Computed values

Calculations on PdCoNi6 [P4/mmm] with DFT (PBEsol) yield a magnetic moment of 0.7 μB per atom.
With DFT (PBE), we obtain for MgCd2ZnSe4 [I-4] (+2.4% biaxial strain in the (001) plane) a volume of 28 Å³ per atom.
With DFT (PBEsol), we obtain for hexagonal Sr2Ag2AsPb [P-6m2] a volume of 27 Å³ per atom.
With DFT (PBEsol), we obtain for MoH [P42/mmc] a density of 8.710 g/cm³, a mean distance to the nearest neighbour of 1.818 Å, a lattice constant a of 2.934 Å, a lattice constant c of 4.295 Å and a mean distance from the Mo site to its 4 nearest neighbours of 1.818 Å.
Calculations on NiAs-type PdSb (external pressure of 2 GPa) with DFT (PBE) yield a density of states within about 0.2 eV of the Fermi level of 0.462 states/eV per atom and a mean Fermi velocity of 7.914 10⁵ m/s.
With PET-MAD-S 1.6 (machine-learned potential), we obtain for trigonal CdHgZnSe3 [P3m1] a lowest optical phonon at the zone centre (negative if imaginary) of 23.81 cm⁻¹.
With r2SCAN meta-GGA, we obtain for cubic Sc4C3N [Pm-3m] a density of states within about 0.2 eV of the Fermi level of 0.580 states/eV per atom.
Calculations on rhombohedral InGaSeTe [R3m] (-2.4% isotropic strain within the (0001) plane) with PBE+D3(BJ) yield a lowest optical phonon at the zone centre (negative if imaginary) of 41.30 cm⁻¹.
With PET-OMAD-S (machine-learned potential), we obtain for In3AlN4 [Pm] (+2% uniaxial strain along [100], other dimensions held) an energy relative to the unstrained cell of 4.613 meV/atom and a uniaxial stress, positive in tension of 5.130 GPa.
With DFT (PBE), we obtain for tetragonal Sc2Ru3Ni3C2 [P-4m2] (+2% isotropic strain within the (001) plane) a lattice constant a of 4.052 Å, a lattice constant c of 7.867 Å, a density of 7.627 g/cm³, a mean distance to the nearest neighbour of 2.146 Å, a shortest distance from Ru to its first shell of neighbours of 2.027 Å and a longest distance from Ru to its first shell of neighbours of 2.045 Å.
With MACE-MPA-0 (machine-learned potential), we obtain for hexagonal AuNiSn2 [P-6m2] (-3.6% isotropic strain within the (0001) plane) an energy relative to the unstrained cell of 19.38 meV/atom and a mean in-plane stress, positive in tension of -3.871 GPa.
Calculations on MgGa2SiO6 [P-6m2] (at 4.5 GPa) with HSE03 yield a theoretical band gap of 1.9 eV.